FeRh3Al2 [P4/mmm]; HSE06; density of states within about 0.4 eV of the Fermi energy: 0.242 states/eV per atom; spin polarization near the Fermi level: -36.98 %; maximum site-projected spin moment: 3.685 μB
NiPdAu<sub>2</sub>Sn<sub>8</sub> [I4/mmm, tetragonal]; r²SCAN; density of states within about 0.4 eV of the Fermi energy: 0.411 states/eV per atom; max. Γ phonon freq. (computed cell): 155.3 1/cm; mixing energy relative to PdAuSn<sub>4</sub> and NiAuSn<sub>4</sub> in the P4/mmm structure: -1.628 meV per atom
gamma′-Fe<sub>4</sub>N; GGA-PBEsol; density of states within about 0.4 eV of the Fermi energy: 1.160 states/eV per atom; spin polarization near the Fermi level: -15.22 %; maximum site-projected spin moment: 2.987 μB; vs measured: ordered moment = 3 μB (perovskite type, for Fe, Fe(e) site)
NiPt2Ag3Bi6 [R-3]; GGA-PBEsol; density of states within about 0.4 eV of the Fermi energy: 0.390 states/eV per atom; Hill-averaged shear modulus G<sub>H</sub>: 24.39 GPa; E<sub>VRH</sub>: 66.87 GPa; max. Γ phonon freq. (computed cell): 168.2 1/cm; mixing energy relative to PtAgBi<sub>2</sub> and NiAgBi<sub>2</sub> in the P-3m1 structure: 1.645 meV per atom; Poisson's ratio ν<sub>H</sub> in the Hill approximation: 0.371